a-InGaZnO₄ (low density, 5.53 g/cc), In atom (bonded to 5 O at 2.05 to 2.39 Å), no defects, quench #4 by HSE06 on r²SCAN geometries (remark: such values missed their lab check, which had only other elements; a learned potential made the glass) -> C_Q(¹¹⁵In) 239 MHz